First-principles data

Formula	Space group	Case	Theory	Remark	Extrinsic diffusion activation energy (fixed vacancy concentration) [eV]
HfC	No. 225	Al diffusion via vacancies, on Hf's site, paired with a vacancy of Hf	RPBE on r2SCAN geometries	the same calculation in r2SCAN missed its lab check; a lower path may be missing	3.54
RuSi	No. 221	Re diffusion via vacancies, on Ru's site, paired with a vacancy of Ru	RPBE on r2SCAN geometries	the same calculation in r2SCAN missed its lab check	4.13
Ni2Si	No. 62	Y diffusion via vacancies, on Ni's site, paired with a vacancy of Ni, axes b < a < c	optB86b-vdW on r2SCAN geometries	the same calculation in r2SCAN missed its lab check; an upper bound	1.01
Mo3Si	No. 223	Bi diffusion via vacancies, on Mo's site, paired with a vacancy of Mo	PBEsol on r2SCAN geometries	the same calculation in r2SCAN missed its lab check; an upper bound	1.47